{"formula": "wurtzite ZnO(0001) thin film sandwiched between RuAl(110) electrodes under short-circuit conditions", "case": "8 cation planes thick, CsCl-type RuAl strained to fit the film, abrupt single-domain model, planes counted from the interface that the polarization points away from", "xc": "r2SCAN+rVV10", "remark": "not checked against measurements; the electrode is strained by up to 6.2%; an electrode reconstructed", "plane-resolved DOS at E = E_F in cation plane no. 7 [per eV per cation]": 0.011, "plane-resolved DOS at E = E_F in cation plane no. 8 [per eV per cation]": 0.052}
{"formula": "a shorted capacitor of polar (Pca21) Hf0.5Zr0.5O2 (001) between Ti-ended TiN(111) electrodes", "case": "8 cation planes thick, ordered alloy, rock-salt TiN strained to fit the film, abrupt single-domain model, polarization counted from cubic fluorite, polarized from bottom to top, with one added H atom in the bottom electrode, one per 79 Å², neutral cell, planes counted from the interface that the polarization points away from", "xc": "r2SCAN+rVV10", "remark": "not checked against measurements; the film became distorted at an interface", "plane-resolved DOS at E = E_F in cation plane no. 7 [per eV per cation]": 0.059, "plane-resolved DOS at E = E_F in cation plane no. 8 [per eV per cation]": 0.32}
{"formula": "a shorted capacitor of polar (Pca21) Hf0.5Zr0.5O2 (001) between W(110) electrodes", "case": "8 cation planes thick, ordered alloy, bcc W strained to fit the film, abrupt single-domain model, polarization counted from cubic fluorite, with Sr in place of all the outermost cations and 1 O removed for each outermost cation at its top interface, polarized toward the top interface, planes counted from the interface that the polarization points away from", "xc": "r2SCAN+rVV10", "remark": "not checked against measurements; the film became distorted at an interface", "plane-resolved DOS at E = E_F in cation plane no. 7 [per eV per cation]": 0.0045, "plane-resolved DOS at E = E_F in cation plane no. 8 [per eV per cation]": 0.045}